DFT results

[r2SCAN meta-GGA] MgAu4Zn2Al [R-3m]: average Bader charge of Mg = 1.64 e, average Bader charge of Au = -1.15 e, average Bader charge of Zn = 0.52 e, average Bader charge of Al = 1.92 e
[r2SCAN meta-GGA] LaGdS2 [R-3m]: average Bader charge of La = 1.51 e, average Bader charge of Gd = 1.67 e, average Bader charge of S = -1.59 e
[r2SCAN meta-GGA] RhZn2 [#63]: average Bader charge of Rh = -0.66 e, average Bader charge of Zn = 0.33 e
[r²SCAN+rVV10] C10H15Cl2N3Zn [P-1]: average Bader charge of N = -1.26 e, average Bader charge of H = 0.08 e, average Bader charge of Zn = 1.22 e, average Bader charge of C = 0.28 e, average Bader charge of Cl = -0.71 e
[r2SCAN meta-GGA] Ni2In2Ga [#71]: average Bader charge of Ni = -0.51 e, average Bader charge of In = 0.43 e, average Bader charge of Ga = 0.15 e
[r2SCAN meta-GGA] LaScAu [#129]: average Bader charge of La = 1.16 e, average Bader charge of Sc = 1.49 e, average Bader charge of Au = -2.65 e
[r2SCAN meta-GGA] SrGd2PtO5 [#127]: average Bader charge of Sr = 1.62 e, average Bader charge of Gd = 2.10 e, average Bader charge of Pt = 0.69 e, average Bader charge of O = -1.30 e
[r2SCAN meta-GGA] Ba2AuZn6Al [#12]: average Bader charge of Ba = 1.22 e, average Bader charge of Au = -1.15 e, average Bader charge of Zn = -0.32 e, average Bader charge of Al = 0.67 e
[r²SCAN+rVV10] Nb4S9Br8 [I4mm]: average Bader charge of Nb = 1.93 e, average Bader charge of S = -0.45 e, average Bader charge of Br = -0.46 e
[r2SCAN meta-GGA] AgFe2S3 [#14]: average Bader charge of Ag = 0.49 e, average Bader charge of Fe = 1.09 e, average Bader charge of S = -0.89 e
[r²SCAN+U] Na5W14O44 [P-1]: average Bader charge of Na = 0.91 e, average Bader charge of W = 3.17 e, average Bader charge of O = -1.11 e
[r2SCAN meta-GGA] Co5Al2SiB2 [#127]: average Bader charge of Co = -0.69 e, average Bader charge of Al = 2.15 e, average Bader charge of Si = 0.37 e, average Bader charge of B = -0.61 e
[r2SCAN meta-GGA] ZrNiIr2 [P4/mmm]: average Bader charge of Zr = 1.79 e, average Bader charge of Ni = -0.06 e, average Bader charge of Ir = -0.87 e
[r2SCAN meta-GGA] BaPt2Ga5 [Immm]: average Bader charge of Ba = 1.27 e, average Bader charge of Pt = -1.43 e, average Bader charge of Ga = 0.32 e
[r2SCAN meta-GGA] K2RuTe3O12 [#166]: average Bader charge of K = 0.92 e, average Bader charge of Ru = 2.00 e, average Bader charge of Te = 3.45 e, average Bader charge of O = -1.18 e
[r²SCAN+rVV10] HfTeS [#156]: average Bader charge of Hf = 2.01 e, average Bader charge of Te = -0.83 e, average Bader charge of S = -1.18 e
[r2SCAN meta-GGA] Sr6Ca3Ir [Cmcm]: average Bader charge of Sr = 0.78 e, average Bader charge of Ca = -0.55 e, average Bader charge of Ir = -3.02 e
[r2SCAN meta-GGA] La2NiSn3 [#25]: average Bader charge of La = 1.47 e, average Bader charge of Ni = -0.70 e, average Bader charge of Sn = -0.75 e
[r²SCAN+rVV10] CaSnSiS4 [P21/m]: average Bader charge of Ca = 1.55 e, average Bader charge of Sn = 1.19 e, average Bader charge of Si = 2.69 e, average Bader charge of S = -1.36 e
[r²SCAN+rVV10] La2ZnSb [#38]: average Bader charge of La = 1.23 e, average Bader charge of Zn = -0.93 e, average Bader charge of Sb = -1.52 e
[r2SCAN meta-GGA] FeAsS [P21/c]: average Bader charge of Fe = 0.53 e, average Bader charge of As = 0.08 e, average Bader charge of S = -0.61 e
[r2SCAN meta-GGA] NaAcW2O8 [#82]: average Bader charge of Na = 0.91 e, average Bader charge of Ac = 2.42 e, average Bader charge of W = 2.98 e, average Bader charge of O = -1.16 e
[r²SCAN+rVV10] Cs2ReI4Cl2 [#12]: average Bader charge of Cs = 0.83 e, average Bader charge of Re = 1.31 e, average Bader charge of I = -0.44 e, average Bader charge of Cl = -0.61 e
[r²SCAN+U] SrCoO3 [P63/mmc]: average Bader charge of Sr = 1.68 e, average Bader charge of Co = 1.59 e, average Bader charge of O = -1.09 e
[r²SCAN+rVV10] C9H7FeO4 [#2]: average Bader charge of Fe = 0.85 e, average Bader charge of H = 0.10 e, average Bader charge of C = 0.36 e, average Bader charge of O = -1.20 e
[r2SCAN meta-GGA] K3NiO2 [P41212]: average Bader charge of K = 0.79 e, average Bader charge of Ni = 0.28 e, average Bader charge of O = -1.32 e
[r²SCAN+rVV10] BaLa5Se6 [#12]: average Bader charge of Ba = 1.24 e, average Bader charge of La = 1.57 e, average Bader charge of Se = -1.52 e
[r²SCAN+rVV10] PaPuCl5 [#11]: average Bader charge of Pa = 1.91 e, average Bader charge of Pu = 1.68 e, average Bader charge of Cl = -0.72 e
[r2SCAN meta-GGA] gittinsite (CaZrSi2O7): average Bader charge of Ca = 1.64 e, average Bader charge of Zr = 2.76 e, average Bader charge of Si = 3.33 e, average Bader charge of O = -1.58 e
[r2SCAN meta-GGA] TbOsB2 [#62]: average Bader charge of Tb = 1.56 e, average Bader charge of Os = -0.51 e, average Bader charge of B = -0.52 e
[r²SCAN+rVV10] SrCa2Se3 [Immm]: average Bader charge of Sr = 1.49 e, average Bader charge of Ca = 1.51 e, average Bader charge of Se = -1.50 e
[r²SCAN+U+rVV10] Ag2MnBr6 [Pnnm]: average Bader charge of Ag = 0.66 e, average Bader charge of Mn = 1.38 e, average Bader charge of Br = -0.45 e